Computed values

| Formula | Symmetry | Method | Result | lab value |
|---|---|---|---|---|
| arsine (AsH3) | R3m | r2SCAN meta-GGA | highest zone-centre vibrational wavenumber excluding the longitudinal-optical (LO) shift 2194 cm⁻¹; lowest optical phonon frequency -89 cm⁻¹ | - |
| LiCuO | I4/mmm | rev-vdW-DF2 | calculated band gap 1.46 eV | - |
| ordered Na1.5Li2.5SiO4 | C2/c | r2SCAN meta-GGA | average volume per atom 10.6 Å3/atom | - |
| ordered CdSn0.5Si0.5P2 | I-4 | derived from G0W0 from r²SCAN (with r²SCAN's spin-orbit coupling added) | calculated absolute deviation of the G0W0 bandgap with spin-orbit coupling from 1.7 eV 0.33 eV | - |
| rhombohedral potassium hexafluoroarsenate | R-3 | r2SCAN meta-GGA | ρ 3.07 g/cm3; E_hull (compound itself excluded from the hull) 17 meV/atom; crystal binding energy relative to isolated atoms 3.75 eV/atom | - |
| CaSb2Te4 | R-3m | HSE06 hybrid DFT | calculated band gap 0.78 eV | - |
| Th-Mo compound ThMo2 | Fd-3m | r2SCAN meta-GGA | net spin moment 0.00 μB per atom | - |
| Ni2InSn3 | Fmm2 | r2SCAN meta-GGA | enthalpy of formation -0.08 eV/atom | - |
| joséite-B (Bi4Te2S) | - | rev-vdW-DF2 | net spin moment 0.00 μB per atom | - |
| lithium silver oxide (LiAgO) | Cmme | r2SCAN meta-GGA | ρ 5.92 g/cm3; E_hull (compound itself excluded from the hull) 72 meV/atom; crystal binding energy relative to isolated atoms 3.48 eV/atom | - |
| GeAsSe | C2/m | r²SCAN+rVV10 | enthalpy of formation -0.14 eV/atom | - |
| thorium ruthenium hydride (ThRuH3) | Pm-3m | DFT (PBE) | ρ 10.57 g/cm3; E_hull (compound itself excluded from the hull) 72 meV/atom; crystal binding energy relative to isolated atoms 4.30 eV/atom; electronic density of states at the Fermi level N(EF) 0.47 per eV per atom | - |
| CaYO(BO3) | R32 | r2SCAN meta-GGA | enthalpy of formation -3.32 eV/atom | - |
| calcium platinum gold arsenide (Ca3Pt2AuAs3) | P-6m2 | r²SCAN+rVV10 | enthalpy of formation -1.06 eV/atom | - |
| CdIn2SiP4 | I-42m | r2SCAN meta-GGA | average volume per atom 23.5 Å3/atom | - |
| cesium lutetium tin oxide (Cs5Lu3Sn8O23) | P-1 | r2SCAN meta-GGA | net spin moment 0.00 μB per atom | - |
| Hf-Ni-Bi compound Hf3Ni4Bi4 | P-43m | r2SCAN meta-GGA | ρ 11.43 g/cm3; crystal binding energy relative to isolated atoms 4.58 eV/atom | - |
| Li-Pd-Tl compound LiPdTl2 | Fm-3m | isotropic Eliashberg theory in PBEsol, with spin-orbit coupling | Tc obtained from the isotropic Eliashberg equations with spin–orbit coupling (SOC) 1.2 K | - |
| thallium chloride (TlCl) | Fm-3m | r2SCAN meta-GGA | enthalpy of formation -1.17 eV/atom | TlCl (cubic, Pm-3m): formation enthalpy = -204 kJ/mol (298 K) |
| lithium borohydride (LiBH4) | P212121 | HSE06 hybrid DFT | calculated Eg (direct) 7.56 eV | - |
| SrNiIn4 | Cmcm | r2SCAN meta-GGA | spin polarization of the current (negative for minority spin) 0.0 %; minimum plasma energy ħω_p over all directions 3.94 eV; ωp (maximum over directions) 5.89 eV; electron mean free path–resistivity product λρ_0 16.6 10⁻¹⁶ Ω m²; minimum ρλ over the transport axes 12.1 10⁻¹⁶ Ω m²; highest ρλ among the transport axes 24.0 10⁻¹⁶ Ω m² | - |
| cesium magnesium bromide (Cs2MgBr4) | Pnma | DD-r²SCANH with spin-orbit coupling | lowest direct band-to-band transition energy minus band gap in DD-r2SCANH 0.00 eV | - |
| Cd2ZnTeO6 | P21/c | r²SCAN, of the electrons alone, at long wavelengths | real part of the refractive index 2.114; double refraction 0.012 | - |
| potassium hafnium telluride (K4HfTe4) | Pnma | r²SCAN+rVV10 with independent particles and HSE06's gap | high-frequency dielectric constant ε∞ in the independent-particle approximation 4.42; Vd 8.4; polarization anisotropy of the absorption onset 0.08 eV; α(589 nm) 0.00 per μm | - |